DFT results

We ran optB88-vdW on a neutral vacant As site (VAs) (next to 3 Al and 1 In) in monoclinic Al<sub>2</sub>GaIn<sub>2</sub>As<sub>5</sub> [Cm] (30-atom cell, from the pure elements) (remark: doubtful: it includes the strain energy of another functional's geometry) and found that its formation energy is 3.07 eV.

We ran PBE on a neutral P-on-Li antisite (PLi) in tetragonal Cu<sub>2</sub>LiP<sub>2</sub> [I4/mmm] (25-atom cell, from the pure elements) and found that its formation energy is 3.22 eV.

We ran PBE on a neutral Au-on-I antisite in RbAuIBr2 [P-1] (30-atom cell, from the pure elements) (remark: doubtful: it includes the strain energy of another functional's geometry) and found that its formation energy is 2.02 eV.

When a neutral vacant Zr site (VZr) (site 1 of 2) in rhombohedral Zr<sub>4</sub>HfN<sub>5</sub> [R-3m] (30-atom cell, from the pure elements) is calculated with PET-OMat-S (machine-learned potential), the formation energy is 2.98 eV.

When a neutral vacant S site (VS) (5-fold site) in orthorhombic SnPbS<sub>2</sub> [Amm2] (24-atom cell, from the pure elements) is calculated with r2SCAN+rVV10, the formation energy is 2.47 eV.

When a neutral S-on-Te antisite (STe) in rhombohedral Pb<sub>2</sub>STe [R-3m] (28-atom cell, from the pure elements) is calculated with PET-OMat-S (machine-learned potential), the formation energy is -0.18 eV.

When a neutral vacant S site (VS) (site 1 of 4) in monoclinic SnGe<sub>3</sub>S<sub>4</sub> [Pm] (32-atom cell, from the pure elements) is calculated with PET-OMAD-S (machine-learned potential) (remark: doubtful: it includes the strain energy of another functional's geometry), the formation energy is 2.16 eV.

We ran PBE on a neutral vacant Nb site (VNb) in B1 niobium carbide (54-atom cell, C-rich) (remark: doubtful) and found that its formation energy is 2.98 eV.